DFT results

r²SCAN gives the (011) surface plane of monoclinic Ba8MgMn3O12 in Pm (remark: on the MgMnO2 side of (011), next to Ba and O) an energy of H2's fragments side by side in r2SCAN of -0.43 eV.